DFT results

compound, space group, case, method, mean atomic volume [A^3/atom]
W9Ce2O27, "R-3, rhombohedral", -, r2SCAN, 13.4
Zn3CdNi3La12, "R3, rhombohedral", NSP calculation, r2SCAN+rVV10, 28.8